DFT results

Within HSEsol, Co2NiIr2Al5 in #2 (C2/m ordering) is found to have an electronic DOS in a window of about ±0.4 eV centered on the Fermi energy of 0.212 states/eV per atom, a DOS spin polarization near E_F of 22.32 % and a highest spin moment of any atom of 1.373 μ_B.

Au2InO4 in #88 was studied in PBEsol, where its electronic DOS in a window of about ±0.4 eV centered on the Fermi energy equals 0.463 states/eV per atom.